DFT results

When Pb2Zr2N3F3 (Pmmm) (at 15 GPa) is calculated with DFT-PBE, the maximum first-shell bond length around fluorine is 2.251 Å and the volume change is -9.928 %.
We ran DFT (LDA) on CoPdGe (P3m1, No. 156) and found that its mean density of states in a window of roughly ±0.2 eV centred on E_F is 0.944 states/eV per atom, its mean Fermi speed is 2.696 10⁵ m/s, its spin polarisation of the electronic states near the Fermi level is -27.47 % and its largest on-site spin moment is 0.815 μB.
When Fe4Ni (R-3m, No. 166) (under 6 GPa) is calculated with DFT-PBE, the lattice constant a is 2.454 Å, the cell length c is 30.43 Å, the density is 8.854 g/cm3, the mean nearest-neighbour distance is 2.429 Å, the min. Ni–1NN distance is 2.454 Å and the maximum first-shell bond length around nickel is 2.493 Å.
We ran HSE06@PBE on CSi2O6 (C2) and found that its computed E_gap is 7.94 eV.